Computed values

Compound	Space group	Theory	Remark	MgZn3Te4–MgHg3Te4 mixing energy (I-42m endmembers as reference) [meV per atom]
magnesium zinc mercury telluride MgZn2HgTe4	I-42m	r2SCAN meta-GGA	doubtful: it includes the strain energy of another functional's geometry	5.367